First-principles data

LiBa₂TiO₆ (Fm3̄m, no. 225) by WC (remark: doubtful: a missing or small moment may come from starting with too little spin, or none) -> E_form -2.21 eV per atom
Y2PtTe (R-3m) by SevenNet-0 (machine-learned potential) -> compression modulus 68 GPa
Pt₄Zn₆LiAu (I4/mmm, no. 139) by r²SCAN (remark: without LO-TO splitting) -> highest phonon wavenumber at q = 0 (without LO–TO splitting) 345 cm-1
Ti₃Cu₄ (I4/mmm, no. 139), under uniaxial strain of +1% in the [001] direction by MACE-MPA-0 (machine-learned potential) -> strain-induced change in total energy 0.528 meV/atom, uniaxial stress (+ tensile, − compressive) 1.158 GPa
MgO4 (P2/m) by LDA -> E_form -1.09 eV per atom
ordered Al₀.₇₅Ga₀.₂₅O (P1, no. 1), under uniaxial strain of -2.4% in the [001] direction by GGA-PBEsol -> atomic volume 14.7 Å³/atom
SrGa₂S₄ (I422, no. 97) by optB88-vdW -> atomic volume 23.9 Å³/atom
Be₂Cd₃Se₂Te₃ (Imm2, no. 44), under 2 GPa pressure by GGA-PBEsol (remark: without LO-TO splitting) -> highest phonon wavenumber at q = 0 (without LO–TO splitting) 494 cm-1
Ni₆AlSi (P4/mmm, no. 123) by GGA-PBEsol -> computed band gap 0.00 eV
antifluorite Na2Se (Fm-3m) by LDA -> isotropic shear modulus μ (Hill approximation) 16.61 GPa, modulus of elasticity (Hill average) 41.81 GPa, elastic stiffness constant C11 50.60 GPa, elastic stiffness constant C12 17.93 GPa, elastic stiffness constant C44 16.81 GPa, Hill-averaged Poisson ratio 0.258
chalcopyrite AgAlS₂, under uniaxial strain of -1% in the [001] direction by GGA-PBEsol (remark: without LO-TO splitting) -> highest phonon wavenumber at q = 0 (without LO–TO splitting) 435 cm-1
ScHfIrRh (F4̄3m, no. 216) by r²SCAN -> length of lattice vector a 6.475 Å, ρ 12.69 g/cm^3, average nearest-neighbour interatomic distance 2.804 Å